When the Tm/CdZnTe2(001) interface is calculated with r²SCAN with HSE06 band edges (remark: this method failed a lab check: a barrier's change between two contacts on one III–V crystal; this method failed a lab check: a barrier's change between two nitrides or other such compounds on Si or Ge; 4f levels left out), the n-SBH is 0.04 eV and the p-SBH is 1.44 eV.

We ran r2SCAN on the Au3In/diamond(110) interface and found that its γ_int is 4.64 J m⁻².

When the VSb2/SiGe(001) interface is calculated with r2SCAN, the γ_int is 0.75 J m⁻².

We ran r²SCAN+rVV10 on Ni(111) deposited on TiO2(110) (brookite structure) (remark: this method failed a lab check: a work of adhesion's change between two substrates) and found that its reversible work per unit area to separate the interface into two free surfaces is 1.13 J m⁻², its adhesion work (no more than twice the surface energy of the metal) is 1.13 J m⁻² and its angle of contact is 123 deg. Experimentally, Ni on TiO2 has a work of adhesion of 1.76 J/m² (liquid metal, sessile drop).

When orthorhombic HfGeTe4(010)/cubic BN(110) is calculated with r²SCAN+rVV10, the work per unit area to separate the interface into two free surfaces is 0.25 J m⁻², the shortest film–substrate distance is 2.98 Å and the interface dipole potential is -0.29 eV.

When Ru(0001) deposited on HfO2(111) (baddeleyite structure) is calculated with r²SCAN+rVV10 with HSE06 band edges, the n-SBH is 2.09 eV.

When monoclinic TaAs2(10-1)/tetragonal BaAu2O4(112) is calculated with r²SCAN+rVV10 (remark: this method failed a lab check: work of separation), the work per unit area to separate the interface into two free surfaces is 2.42 J m⁻².

We ran r²SCAN+rVV10 with HSE06 band edges on orthorhombic La2TiO5(010) contacted by hexagonal Ho(10-10) (remark: this method failed a lab check: a barrier's change between two metals on one substrate; 4f levels left out) and found that its n-SBH is 0.59 eV and its p-SBH is 4.51 eV.

When Fm-3m La(100) on I41/a SrZnF4(001) is calculated with r²SCAN+rVV10 with HSE06 band edges (remark: this method failed a lab check: a barrier's change between two metals on one substrate), the n-SBH is 1.38 eV and the p-SBH is 6.27 eV.

We ran r²SCAN+rVV10 on Fm-3m Li2S(110) on I4/m CsAgO(110) and found that its work per unit area to separate the interface into two free surfaces is 0.46 J m⁻², its shortest film–substrate distance is 1.92 Å and its interface dipole potential is 3.14 eV.

We ran r2SCAN on the VRh/3C-SiC(001) interface and found that its γ_int is 1.29 J m⁻².

We ran r²SCAN+rVV10 on hexagonal Ti5Si3(10-10)/orthorhombic FeAl3Si2(100) and found that its work per unit area to separate the interface into two free surfaces is 3.55 J m⁻², its shortest film–substrate distance is 2.34 Å and its ΔΦ (Ti5Si3 relative to FeAl3Si2) is -0.94 eV.

We ran r²SCAN+rVV10 on the 1L MoSe2/Pd(111) interface and found that its unrelaxed work of adhesion is 1.291 J m⁻², its interface distance d is 2.393 Å, its contact work function is 5.332 eV and its shift of the vacuum level caused by the 2D overlayer is -0.533 eV.

We ran r²SCAN+rVV10 with HSE06 band edges on Ni(111) on BN(110) (zinc blende structure) and found that its n-SBH is 3.16 eV.

We ran r²SCAN with HSE06 band edges on the RhTe/Ge(110) interface (remark: this method failed its lab check) and found that its n-SBH is 0.59 eV and its p-SBH is 0.06 eV.

We ran HSE06 + spin-orbit coupling on the In0.0625Al0.8125Ga0.125P/AlP heterojunction (substrate: GaP(110)) and found that its CBM of AlP relative to In0.0625Al0.8125Ga0.125P is -0.082 eV, its VBM of In0.0625Al0.8125Ga0.125P relative to AlP is 0.159 eV, its calculated bandgap of In0.0625Al0.8125Ga0.125P is 2.116 eV and its calculated bandgap of AlP is 2.193 eV.

When a HfV gate on amorphous HfO2 is calculated with r2SCAN (remark: a learned potential made the glass), the work function of the separated electrode is 3.627 eV and the unrelaxed W_sep is 3.829 J m⁻².

We ran r²SCAN+rVV10 on cubic YAg(100)/tetragonal SrHCl(001) (remark: this method failed a lab check: work of separation) and found that its work per unit area to separate the interface into two free surfaces is 0.49 J m⁻².

When Au(111) deposited on MoB(112) (α-MoB type) is calculated with r²SCAN+rVV10, the reversible work per unit area to separate the interface into two free surfaces is 2.65 J m⁻², the adhesion work (no more than twice the surface energy of the metal) is 2.45 J m⁻², the angle of contact is 0 deg and the interface spacing is 1.99 Å.

When the In0.1875Al0.8125As0.5P0.5/AlAs1−xPx (x = 0.5625) heterojunction (substrate: AlAs0.5625P0.4375(001)) is calculated with HSE06 + spin-orbit coupling, the CBM of AlAs0.4375P0.5625 relative to In0.1875Al0.8125As0.5P0.5 is -0.142 eV, the VBM of In0.1875Al0.8125As0.5P0.5 relative to AlAs0.4375P0.5625 is 0.180 eV, the calculated bandgap of In0.1875Al0.8125As0.5P0.5 is 1.984 eV and the calculated bandgap of AlAs0.4375P0.5625 is 2.022 eV.

We ran r²SCAN with HSE06 band edges on NbSi2 on AlGaN2(10-10) (remark: this method failed its lab check) and found that its n-SBH is 1.42 eV and its p-SBH is 2.77 eV.

When the YC2/ZnTe(001) interface is calculated with r2SCAN, the γ_int is -0.58 J m⁻².

When S in place of Si at the interface of Ti5Si3(10-11) on Si(001) (0.56×10¹⁴ per cm²) is calculated with r2SCAN (remark: another sort of site lies lower; an idealized interface; this method failed its lab check), the electron barrier change due to interface doping, Φ_Bn(doped) − Φ_Bn(clean) is -0.01 eV.

We ran r²SCAN+rVV10 on Fd-3m TiW(100) [bcc (100)] on Fm-3m CaTe(100) (remark: this method failed a lab check: work of separation) and found that its work per unit area to separate the interface into two free surfaces is 1.34 J m⁻².

We ran r²SCAN with HSE06 band edges on the MoPt2Si3/3C-SiC(001) interface (remark: this method failed its lab check) and found that its n-SBH is 0.43 eV and its p-SBH is 1.79 eV.

When the amorphous B0.7Y0.3O1.5–GaN interface is calculated with r²SCAN with hybrid band edges (remark: a learned potential made the glass; this method failed a lab check: barrier for electrons), the conduction-edge offset (B0.7Y0.3O1.5 relative to GaN) is 3.401 eV.

When R-3m PdCoO2(01-12) on P63/mmc CuScO2(10-10) is calculated with r²SCAN+rVV10 (remark: this method failed a lab check: work of separation), the work per unit area to separate the interface into two free surfaces is 1.26 J m⁻².

We ran r²SCAN with HSE06 band edges on the Hf/InP(001) interface (remark: this method failed a lab check: a barrier's change between two contacts on one III–V crystal; this method failed a lab check: a barrier's change between two nitrides or other such compounds on Si or Ge) and found that its n-SBH is 0.29 eV and its p-SBH is 1.04 eV.

When cubic ErAs(100)/TiO2(100) (P4_2/mnm) is calculated with r²SCAN+rVV10, the shortest film–substrate distance is 2.26 Å and the interface dipole potential is -1.38 eV.

We ran r²SCAN+rVV10 with HSE06 band edges on cubic Ge(100) contacted by rhombohedral Pd20Te7(01-12) (remark: this method failed a lab check: a barrier's change between two metals on one substrate) and found that its n-SBH is 0.66 eV and its p-SBH is 0.01 eV.

When tetragonal Pt2Si(100)/cubic TaRuSb(100) is calculated with r²SCAN+rVV10 (remark: this method failed a lab check: work of separation), the work per unit area to separate the interface into two free surfaces is 2.77 J m⁻².

We ran HSE06 with r²SCAN's spin-orbit shift on monolayer MoTeS stacked on monolayer MoxW1−xS2 (x = 0.75) and found that its calculated bandgap of Mo0.75W0.25S2 is 2.064 eV and its calculated bandgap of MoTeS is 1.490 eV.